Task: estimate the AM05 result for the (110) facet of tetragonal V$_5$S$_4$ (I4/m) (slab thickness = 6.3 Å) (remark: doubtful: it includes the strain energy of another functional's geometry).
Answer: E$_{surf}$ 1.10 J/m2

Q: What does rev-vdW-DF2 give for the (010) surface of W3Ge2Si4 (Fmm2) (20.8 Å film) (remark: doubtful: it includes the strain energy of another functional's geometry)?
A: The E$_{surf}$ is 2.18 J/m2.

Q: What does rigid-ion Morse (force field) give for the (100) facet of monoclinic MgSiO$_3$ (C2/m) (slab thickness = 18.9 Å)?
A: The E$_{surf}$ is 0.89 J/m2.

Task: estimate the EAM (force field) result for the (11$\bar{2}$0) facet of rhombohedral NiFe (R$\bar{3}$m) (slab thickness = 7.6 Å).
Answer: E$_{surf}$ 1.85 J/m2